First-principles data

| Formula | Case | Method | Remark | Result |
|---|---|---|---|---|
| a-Ga-Zn-O (cation ratio Ga:Zn = 2:1) | O atom (of a hydroxyl; neighbours Ga at 1.90 Å (which has 4 O), Zn at 2.11 Å (5 O), Zn at 2.14 Å (5 O); H at 1.000 Å; 1.0 Å from the defect) at interstitial H (charge +1; as a hydroxyl; nearest metals Ga at 2.3 Å, Zn at 2.4 Å, Ga at 2.5 Å, Ga at 2.5 Å and Zn at 2.6 Å), 1 eV broadening, energy scale calibrated to ZnO's measured peak | r2SCAN with half a core hole | not checked against measurements; a learned potential made the glass | maximum cross-section σ_max of the 1st of 2 O K-edge absorption peaks 1.00 Mb; O K-edge XAS intensity at the top of peak 2 of 2 (as a cross section) 2.07 Mb |
| amorphous In-Zn oxide (In:Zn = 5:1) | O atom (of a hydroxyl; neighbours In at 2.24 Å (which has 6 O), In at 2.37 Å (6 O), In at 2.46 Å (6 O); H at 0.971 Å; 0.97 Å from the defect) at interstitial H (charge +1; as a hydroxyl; nearest metals In at 2.7 Å, Zn at 2.7 Å, In at 2.8 Å, In at 2.9 Å and In at 3.2 Å), 1 eV broadening, energy scale calibrated to ZnO's measured peak | r2SCAN with half a core hole | not checked against measurements; a learned potential made the glass; includes a lasting rearrangement of the glass | maximum cross-section σ_max of the 1st of 2 O K-edge absorption peaks 1.27 Mb; O K-edge XAS intensity at the top of peak 2 of 2 (as a cross section) 1.20 Mb |
| a-In-Zn-O (cation ratio In:Zn = 2:1) | O atom (neighbours In at 2.14 Å (which has 6 O), In at 2.14 Å (6 O), In at 2.16 Å (6 O), In at 2.26 Å (6 O)), defect-free, quenched sample 8, 1 eV broadening, energy scale calibrated to ZnO's measured peak | r2SCAN with a full core hole | not checked against measurements; a learned potential made the glass | maximum cross-section σ_max of the 1st of 2 O K-edge absorption peaks 0.99 Mb; O K-edge XAS intensity at the top of peak 2 of 2 (as a cross section) 1.00 Mb |
| In-Ga-Zn oxide (amorphous, 3:1:2 metal atomic ratio) | O atom (neighbours Zn at 1.87 Å (which has 4 O), Ga at 1.97 Å (5 O), In at 2.13 Å (6 O), In at 2.34 Å (7 O)), defect-free, quenched sample 6, 1 eV broadening, energy scale calibrated to ZnO's measured peak | r2SCAN with a full core hole | not checked against measurements; a learned potential made the glass | maximum cross-section σ_max of the 1st of 2 O K-edge absorption peaks 1.40 Mb; O K-edge XAS intensity at the top of peak 2 of 2 (as a cross section) 0.53 Mb |
| a-Ga-Zn-O (cation ratio Ga:Zn = 1:1) | O atom (neighbours Ga at 1.82 Å (which has 4 O), Ga at 1.83 Å (4 O), Zn at 1.96 Å (4 O)), defect-free, quenched sample 3, 1 eV broadening, energy scale calibrated to ZnO's measured peak | LAK with a full core hole on r2SCAN geometries | not checked against measurements; a learned potential made the glass | maximum cross-section σ_max of the 1st of 2 O K-edge absorption peaks 1.23 Mb; O K-edge XAS intensity at the top of peak 2 of 2 (as a cross section) 0.95 Mb |
| a-In-Zn-O (cation ratio In:Zn = 1:2) | O atom (neighbours Zn at 1.92 Å (which has 4 O), Zn at 1.95 Å (4 O), In at 2.09 Å (6 O); 3.96 Å from the defect) at an O vacancy (charge 0; the missing O was bonded to 2 In and 2 Zn; nearest metals In at 1.5 Å, Zn at 1.9 Å, In at 2.6 Å, Zn at 3.0 Å and Zn at 3.0 Å), 1 eV broadening, energy scale calibrated to ZnO's measured peak | r2SCAN with a full core hole | not checked against measurements; a learned potential made the glass | maximum cross-section σ_max of the 1st of 3 O K-edge absorption peaks 0.92 Mb; O K-edge XAS intensity at the top of peak 2 of 3 (as a cross section) 0.69 Mb; O K-edge absorption cross section at the 3rd of 3 peaks 0.47 Mb |
| In-Ga-Zn oxide (amorphous, 1:3:6 metal atomic ratio) | O atom (neighbours Zn at 1.98 Å (which has 4 O), Zn at 1.99 Å (4 O), Zn at 2.01 Å (4 O), In at 2.18 Å (3 O); 1.54 Å from the defect) at an O vacancy (charge 0; the missing O was bonded to 1 In, 1 Ga and 2 Zn; nearest metals In at 1.6 Å, Ga at 1.9 Å, Zn at 2.1 Å, Zn at 2.1 Å and Zn at 3.5 Å), 1 eV broadening, energy scale calibrated to ZnO's measured peak | r2SCAN with half a core hole | not checked against measurements; a learned potential made the glass | maximum cross-section σ_max of the 1st of 3 O K-edge absorption peaks 1.36 Mb; O K-edge XAS intensity at the top of peak 2 of 3 (as a cross section) 0.64 Mb; O K-edge absorption cross section at the 3rd of 3 peaks 0.53 Mb |
| a-In-Ga-O (cation ratio In:Ga = 1:2) | O atom (neighbours Ga at 1.91 Å (which has 5 O), In at 2.07 Å (5 O), In at 2.15 Å (7 O)), defect-free, quenched sample 3, 1 eV broadening, energy scale calibrated to ZnO's measured peak | r2SCAN with half a core hole | not checked against measurements; a learned potential made the glass | maximum cross-section σ_max of the 1st of 3 O K-edge absorption peaks 0.92 Mb; O K-edge XAS intensity at the top of peak 2 of 3 (as a cross section) 0.85 Mb; O K-edge absorption cross section at the 3rd of 3 peaks 0.87 Mb |
| In-Ga-Zn oxide (amorphous, 2:2:1 metal atomic ratio) | O atom (neighbours Ga at 1.84 Å (which has 4 O), Ga at 1.88 Å (4 O), In at 2.14 Å (6 O)), defect-free, quenched sample 8, 1 eV broadening, energy scale calibrated to ZnO's measured peak | r2SCAN with a full core hole | not checked against measurements; a learned potential made the glass | O K-edge peak absorption cross section (single peak) 1.00 Mb |
| am-Ga₂O₃ | O atom (neighbours Ga at 1.79 Å (which has 4 O), Ga at 1.88 Å (5 O), Ga at 1.92 Å (6 O)), defect-free, quenched sample 5, 1 eV broadening, energy scale calibrated to ZnO's measured peak | r2SCAN with half a core hole | not checked against measurements; a learned potential made the glass | maximum cross-section σ_max of the 1st of 3 O K-edge absorption peaks 1.34 Mb; O K-edge XAS intensity at the top of peak 2 of 3 (as a cross section) 1.05 Mb; O K-edge absorption cross section at the 3rd of 3 peaks 0.97 Mb |
| In-Ga-Zn oxide (amorphous, 3:1:1 metal atomic ratio) | O atom (neighbours Ga at 1.90 Å (which has 4 O), In at 2.09 Å (5 O), In at 2.22 Å (6 O), In at 2.43 Å (6 O); 2.0 Å from the defect) at an O vacancy (charge +2; the missing O was bonded to 2 In and 1 Ga; nearest metals Ga at 1.7 Å, In at 2.1 Å, In at 2.3 Å, In at 3.2 Å and Ga at 3.3 Å), 1 eV broadening, energy scale calibrated to ZnO's measured peak | LAK with a full core hole on r2SCAN geometries | not checked against measurements; a learned potential made the glass | maximum cross-section σ_max of the 1st of 2 O K-edge absorption peaks 1.21 Mb; O K-edge XAS intensity at the top of peak 2 of 2 (as a cross section) 0.77 Mb |
| amorphous InGaZnO4 of low density (4.75 g/cm³) | O atom (of a hydroxyl; neighbours Ga at 1.87 Å (which has 4 O), In at 2.21 Å (6 O); H at 0.964 Å; 0.96 Å from the defect) at interstitial H (charge +1; as a hydroxyl; nearest metals Ga at 2.4 Å, In at 2.7 Å, Ga at 3.3 Å, Zn at 3.5 Å and Ga at 3.7 Å), 1 eV broadening, energy scale calibrated to ZnO's measured peak | r2SCAN with a full core hole | not checked against measurements; a learned potential made the glass | maximum cross-section σ_max of the 1st of 2 O K-edge absorption peaks 1.76 Mb; O K-edge XAS intensity at the top of peak 2 of 2 (as a cross section) 0.80 Mb |
| amorphous In-Ga oxide (In:Ga = 1:1) | O atom (neighbours Ga at 1.84 Å (which has 4 O), Ga at 1.86 Å (4 O), In at 2.16 Å (5 O); 3.61 Å from the defect) at an O vacancy (charge +2; the missing O was bonded to 1 In and 2 Ga; nearest metals Ga at 1.8 Å, In at 1.9 Å, Ga at 2.9 Å, Ga at 3.2 Å and In at 3.7 Å), 1 eV broadening, energy scale calibrated to ZnO's measured peak | r2SCAN with half a core hole | not checked against measurements; a learned potential made the glass | maximum cross-section σ_max of the 1st of 4 O K-edge absorption peaks 1.26 Mb; O K-edge XAS intensity at the top of peak 2 of 4 (as a cross section) 0.88 Mb; O K-edge absorption cross section at the 3rd of 4 peaks 0.85 Mb; O K-edge NEXAFS peak height (absolute cross section, 4th of 4 peaks) 0.52 Mb |
| a-In-Zn-O (cation ratio In:Zn = 1:5) | O atom (neighbours Zn at 1.94 Å (which has 3 O), Zn at 1.98 Å (4 O), Zn at 2.05 Å (4 O), Zn at 2.25 Å (3 O); 2.91 Å from the defect) at an O vacancy (charge 0; the missing O was bonded to 1 In and 3 Zn; nearest metals Zn at 1.5 Å, Zn at 2.0 Å, Zn at 2.4 Å, In at 2.5 Å and Zn at 3.1 Å), 1 eV broadening, energy scale calibrated to ZnO's measured peak | r2SCAN with a full core hole | not checked against measurements; a learned potential made the glass | maximum cross-section σ_max of the 1st of 2 O K-edge absorption peaks 0.96 Mb; O K-edge XAS intensity at the top of peak 2 of 2 (as a cross section) 1.19 Mb |
| amorphous In-Ga-Zn oxide (In:Ga:Zn = 2:3:1) | O atom (neighbours Ga at 1.90 Å (which has 4 O), Ga at 1.90 Å (4 O), Zn at 2.00 Å (4 O), Zn at 2.15 Å (4 O)), defect-free, quenched sample 8, 1 eV broadening, energy scale calibrated to ZnO's measured peak | r2SCAN with a full core hole | not checked against measurements; a learned potential made the glass | maximum cross-section σ_max of the 1st of 2 O K-edge absorption peaks 1.34 Mb; O K-edge XAS intensity at the top of peak 2 of 2 (as a cross section) 0.74 Mb |
| In-Ga-Zn oxide (amorphous, 2:1:1 metal atomic ratio) | O atom (neighbours In at 2.01 Å (which has 4 O), In at 2.11 Å (6 O), In at 2.13 Å (6 O)), defect-free, quenched sample 7, 1 eV broadening, energy scale calibrated to ZnO's measured peak | LAK with a full core hole on r2SCAN geometries | not checked against measurements; a learned potential made the glass | maximum cross-section σ_max of the 1st of 4 O K-edge absorption peaks 0.94 Mb; O K-edge XAS intensity at the top of peak 2 of 4 (as a cross section) 0.60 Mb; O K-edge absorption cross section at the 3rd of 4 peaks 0.75 Mb; O K-edge NEXAFS peak height (absolute cross section, 4th of 4 peaks) 0.42 Mb |